[DFT (r2SCAN)] orthorhombic CaCuZn2 (space group Cmcm): intensity reflection coefficient at 450 nm = 47 %, intensity reflection coefficient at 550 nm = 62 %, intensity reflection coefficient at 633 nm = 70 %, intensity reflection coefficient at 650 nm = 72 %
[DFT (r2SCAN)] Y2NiRuZn (space group Imm2): σ_abs/V for a small spherical nanoparticle in water at λ = 400–700 nm = 13 μm²/μm³, σ_abs/V for a small spherical nanoparticle in water at λ = 700–1350 nm = 5.6 μm²/μm³
[r²SCAN+U] hexagonal Fe3Li2O8Sb (space group P63mc): spacing between the uppermost valence band and the next one of like spin = 0.00 eV
[r²SCAN+U shifted to the HSE06 gap] tetragonal CdMoO6U (space group P42nm): static refractive index n(0) = 2.45, high-frequency dielectric constant ε∞ = 5.99, n(589 nm) = 2.94, Δn (long-wavelength limit) = 0.126, birefringence at a wavelength of 589 nm = 0.050, photon energy hν at the 1 per micron onset of direct absorption = 1.90 eV
[DFT (r2SCAN)] orthorhombic Ce3N6Re (space group Cmc21): magnetization M = 0.10 μ_B/atom
[r²SCAN+rVV10] triclinic C10F14NNa (space group P-1): C 2p orbital occupancy per atom = 2.0, band center ε_2p − E_VBM of occupied C states = -6.92 eV, N 2p orbital occupancy per atom = 4.0, band center ε_2p − E_VBM of occupied N states = -2.38 eV, F 2p orbital occupancy per atom = 5.1, band center ε_2p − E_VBM of occupied F states = -6.59 eV
[DFT (r2SCAN)] orthorhombic CoIr2 (space group Cmcm) (remark: metallic, and in good metals electrons carry most of the heat): ratio of bulk modulus to shear modulus = 1.74, compressional wave velocity = 5.34 km s⁻¹, transverse sound velocity = 3.05 km s⁻¹, average acoustic velocity = 3.38 km s⁻¹, Debye temperature = 426 K, κ_min = 1.1 W/(m·K)
[r²SCAN+rVV10] rhombohedral Cl8K3Na3Sc (space group R-3m): electron effective mass mn* (density of states) = 7.6 m0, effective density of states at the conduction band edge at 300 K = 5.3e+20 cm⁻³, separation between the lowest conduction band and the next one of the same spin = 0.00 eV, mh = 29 m0, DOS effective mass m*_DOS (holes) = 10 m0, effective density of states at the valence band edge at 300 K = 8.1e+20 cm⁻³
[DFT (r2SCAN)] SrPt2InGe (space group P21/m): plasma frequency ωp = 4.45 eV, rms Fermi velocity ⟨v_F²⟩^(1/2) = 5.83 ×10⁵ m/s, electrical resistivity times electron MFP = 15.4 ×10⁻¹⁶ Ω m², lowest plasma frequency ωp = 3.82 eV, maximum plasma frequency = 5.01 eV, resistivity scaling figure of merit ρλ for the best axis = 12.2 ×10⁻¹⁶ Ω m²
[r²SCAN+rVV10] monoclinic CuKSnTe3 (space group P21/m): principal component of the electric field gradient at the potassium site = -0.78 ×10²¹ V/m², η of the EFG at K = 0.38, K NQCC (absolute value) = 1.14 MHz, highest zero-field quadrupole resonance frequency of the K nuclei = 0.584 MHz, principal component of the electric field gradient at the copper site = 2.19 ×10²¹ V/m², η of the EFG at Cu = 0.00
[DFT (r2SCAN)] cubic Ca3Mg (space group Pm-3m): ε2^inter(0.5 eV) = 93, ε2^inter(0.75 eV) = 36, ε2^inter(1 eV) = 21, ε2^inter(1.25 eV) = 12, ε2^inter(1.5 eV) = 9.1, ε2^inter(2 eV) = 4.6
[DFT (r2SCAN)] orthorhombic Al2CuRu (space group Cmme): principal component of the electric field gradient at the ruthenium site = -9.42 ×10²¹ V/m², η of the EFG at Ru = 0.03, Ru NQCC (absolute value) = 105 MHz, highest zero-field quadrupole resonance frequency of the Ru nuclei = 31.4 MHz, principal component of the electric field gradient at the copper site = 1.96 ×10²¹ V/m², η of the EFG at Cu = 0.37